Computed values

Q: What does r2SCAN meta-GGA give for Be3Ni5 [P4/mmm, tetragonal]?
A: The density is 7.20 g/cm³, the cohesive energy is 4.61 eV/atom and the states at Fermi level is 0.46 per eV per atom.

Task: estimate the r2SCAN+rVV10 result for ZnGaAsTe [R3m].
Answer: bulk modulus 61 GPa